Simulation summary

Crystal  System  Method  Remark  Initial-state Zn 1s binding-energy shift (relative to its element's mean in the defect-free film) [eV]  Initial-state Zn 1s binding-energy shift (relative to the same atom without the defect) [eV]
amorphous InGaZnO4  Zn atom (bonded to 4 O; 2.81 Å from the defect) at an O vacancy holding two H (charge +2; as one H on metal and a hydroxyl; the missing O was bonded to 3 In and 1 Zn; nearest metals In at 2.0 Å, In at 2.3 Å, In at 2.4 Å, Zn at 2.4 Å and Zn at 3.0 Å)  DFT-r2SCAN  not checked against measurements; a learned potential made the glass; without the cell's charged background, about 0.2 eV higher per unit of positive charge; with the core hole its sign may differ  -0.16  0.14